First-principles data

Formula; Space group; System; Theory; Calculated band gap [eV]
GeSiO4; Cmmm; on the lattice of ZrSiO4; r²SCAN; 1.5
hexagonal TaWS₄; P-6m2, no. 187; +3% (0001) biaxial strain; LDA; 0.0
BaSb2O6; P-31m; -1.2% biaxial strain in the (0001) plane; PBE0; 5.5
tetragonal SiIn; I-4m2, no. 119; -; PBE; 0.0
lithium gallium ditelluride; -; two-dimensional structure; PBE+D3; 0.0
trigonal Ge₂SbBiTe₅; P3m1, no. 156; -; rSCAN; 0.4
hexagonal SbNbTe₄; P-6m2, no. 187; -; vdW-DF2; 0.0
cubic ordered Si₀.₈₇₅Ge₀.₁₂₅; P-43m, no. 215; +2.4% biaxial strain in (001), no Poisson relaxation; HSE06@PBE; 0.9